Within r2SCAN meta-GGA, La6RuRh2Ir (space group R3) is found to have a mean ε2 over 800–2500 nm (interband only, no Drude term) of 28.
Within r2SCAN meta-GGA, Ca2AuGa7 (space group P-4m2) is found to have a mean ε2 over 800–2500 nm (interband only, no Drude term) of 27.
Ba2PdAs2 (barium palladium arsenide) (space group C2/m, monoclinic) was studied in r2SCAN+rVV10, where its mean ε2 over 800–2500 nm (interband only, no Drude term) equals 9.8.
Y2AlB2 (space group Cmmm) was studied in r2SCAN meta-GGA, where its mean ε2 over 800–2500 nm (interband only, no Drude term) equals 20.
the Zr-Pd-Al compound Zr2PdAl6 (space group P-3m1, trigonal) was studied in r2SCAN meta-GGA, where its mean ε2 over 800–2500 nm (interband only, no Drude term) equals 43.
Within r2SCAN meta-GGA, LaRh6SiSb3 (space group P-6m2, hexagonal) is found to have a mean ε2 over 800–2500 nm (interband only, no Drude term) of 23.
the Sc-Zr-Ni compound ScZr2Ni3 (space group P4/mmm, tetragonal) was studied in r2SCAN meta-GGA, where its mean ε2 over 800–2500 nm (interband only, no Drude term) equals 24.
TiNiRh4Zn2 (space group P4/mmm) was studied in r2SCAN meta-GGA, where its mean ε2 over 800–2500 nm (interband only, no Drude term) equals 44.
Hf2MoAg (space group P4/mmm) was studied in r2SCAN meta-GGA, where its mean ε2 over 800–2500 nm (interband only, no Drude term) equals 28.
Within r2SCAN meta-GGA, MgRuSi2 (magnesium ruthenium silicide) (space group Cmcm, orthorhombic) is found to have a mean ε2 over 800–2500 nm (interband only, no Drude term) of 27.
Within r2SCAN meta-GGA, YSc2PtAu2In3 (space group Amm2, orthorhombic) is found to have a mean ε2 over 800–2500 nm (interband only, no Drude term) of 24.
Within r2SCAN meta-GGA, the Mn-Ni-Rh compound Mn3NiRh4 (space group Pmmm, orthorhombic) is found to have a mean ε2 over 800–2500 nm (interband only, no Drude term) of 54.
Within r2SCAN meta-GGA, Zr3PdPt2ZnIn2 (space group Amm2, orthorhombic) is found to have a mean ε2 over 800–2500 nm (interband only, no Drude term) of 25.
Within r2SCAN meta-GGA, the Ba-Ir-Zn compound BaIr2Zn (space group R-3m, rhombohedral) is found to have a mean ε2 over 800–2500 nm (interband only, no Drude term) of 37.
Within r2SCAN meta-GGA, HfFeGe (hafnium iron germanide) (space group I4/mmm, tetragonal) is found to have a mean ε2 over 800–2500 nm (interband only, no Drude term) of 29.
Sc5CS4 (space group I4/mmm, tetragonal) was studied in r2SCAN meta-GGA, where its mean ε2 over 800–2500 nm (interband only, no Drude term) equals 3.8.